Simulation summary

compound	system	functional	remark	Bader charge of the reacting Ti atom at the transition state [e]	Bader charge of the reacting Ru atom at the transition state [e]	Bader charge of the reacting C atom at the transition state [e]
clean TiN (100) facet	reaction RuCpEt(CO)2 → Ru(C5H5)Et(CO)* + CO* (RuCpEt(CO)2 = dicarbonyl(cyclopentadienyl)(ethyl)ruthenium) at a full inhibitor layer of butanethiol (bound by BuSH → C4H9S* + ½ H2; 5.6 per nm²), less one molecule per cell,, in-plane cell area 1.78 nm²	r²SCAN+rVV10	a spectator ligand has slipped on or left its metal; an unconfirmed saddle; the inhibitors move aside, over an unknown barrier; the reference layer relaxed to a lower form	1.87	0.85	0.60